DFT results

| crystal | symmetry | case | method | result | experimental value |
|---|---|---|---|---|---|
| Ir2Cd3 | No. 164 | lattice fixed to that of Ir2In3 | GGA-PBEsol | lowest ω_opt(Γ) (< 0 if imaginary) 76.74 1/cm | - |
| Co2GaGe | No. 225 | - | PET-OMat-S (machine-learned potential) | lowest ω_opt(Γ) (< 0 if imaginary) 168.1 1/cm | - |
| Mg3Y3CuSi2 | No. 189 | - | PET-OMat-S (machine-learned potential) | lowest ω_opt(Γ) (< 0 if imaginary) 121.9 1/cm | - |
| silver aluminum selenide (AgAlSe2) | No. 166 | - | GGA-PBEsol | lowest ω_opt(Γ) (< 0 if imaginary) 58.45 1/cm | - |
| Pt2Co4AlGa5 | No. 139 | - | GGA-PBEsol | lowest ω_opt(Γ) (< 0 if imaginary) -53.44 1/cm | - |
| ZnPb4Se2Te3 | No. 119 | - | GGA-PBEsol | lowest ω_opt(Γ) (< 0 if imaginary) -27.56 1/cm | - |
| SrCd3O4 | No. 221 | lattice fixed to that of Cd3HgO4 | DFT-LDA | lowest ω_opt(Γ) (< 0 if imaginary) 97.91 1/cm | - |
| magnesium orthogermanate (Mg2GeO4) | No. 74 | - | r2SCAN+D3(BJ) | lowest ω_opt(Γ) (< 0 if imaginary) 161.3 1/cm; average ε∞ 3.155; zero-frequency electronic refractive index (directional average) 1.776 | Mg2GeO4 (spinel, Fd-3m): refractive index 1.768 (at 589 nm) |
| Ba2SrCaS4 | No. 10 | - | r²SCAN | lowest ω_opt(Γ) (< 0 if imaginary) 69.83 1/cm; average ε∞ 4.461; zero-frequency electronic refractive index (directional average) 2.112 | - |
| layered perovskite Sr2VO4 | - | biaxially strained by +3% in the (001) plane, cell otherwise fixed | r²SCAN | lowest ω_opt(Γ) (< 0 if imaginary) -82.32 1/cm | - |
| Zn5S2Se2Te | No. 44 | - | PET-MAD-S 1.6 (machine-learned potential) | lowest ω_opt(Γ) (< 0 if imaginary) 50.90 1/cm; mean phonon thermal conductivity κph at a temperature of 300 K 12.41 W m-1 K-1; average κL at 300 K (isotopically pure) 12.92 W m-1 K-1 | - |
| OsAl2 | I4/mmm | - | r²SCAN | lowest ω_opt(Γ) (< 0 if imaginary) 257.7 1/cm; mean phonon thermal conductivity κph at a temperature of 300 K 23.75 W m-1 K-1; κ_lat ⊥ c at 300 K 23.90 W m-1 K-1; κph ∥ c at 300 K 23.45 W m-1 K-1; average κL at 300 K (isotopically pure) 24.16 W m-1 K-1 | - |
| PdPt2Sb2 | No. 166 | - | PET-OMat-S (machine-learned potential) | lowest ω_opt(Γ) (< 0 if imaginary) 58.73 1/cm | - |
| V4NiPd | Cmmm | - | SevenNet-l3i5 (machine-learned potential) | lowest ω_opt(Γ) (< 0 if imaginary) 46.57 1/cm | - |
| Ca2RhCuGa | No. 44 | - | GGA-PBEsol | lowest ω_opt(Γ) (< 0 if imaginary) 102.3 1/cm | - |
| layered hexagonal MgMoN2 | - | uniaxially strained by +1.6% along [11-20] | GGA-PBEsol | lowest ω_opt(Γ) (< 0 if imaginary) 118.6 1/cm; mean phonon thermal conductivity κph at a temperature of 300 K 51.60 W m-1 K-1; κ_lat ⊥ c at 300 K 63.98 W m-1 K-1; κph ∥ c at 300 K 26.85 W m-1 K-1; average κL at 300 K (isotopically pure) 62.63 W m-1 K-1 | - |